α-cristobalite SiO2(101) with 4.9 single silanols per nm², reaction O-BCl2* + H2O2 → O-BCl(OOH)* + HCl (co-reactant's ligand exchange; following O-H* + BCl3 → O-BCl2* + HCl; the grafted B is bonded to one O of the surface), 1.63 nm² cell; transition-state theory on HSE06-D3(BJ)//r2SCAN+rVV10 with a CCSD(T) cluster correction (remark: r2SCAN+rVV10 missed its lab check on barriers); log10 of the rate constant (s⁻¹) for reaction from the adsorbed state at 300 °C: 8.7; log10 of the rate constant (s⁻¹) for reaction from the adsorbed state at 400 °C: 9.3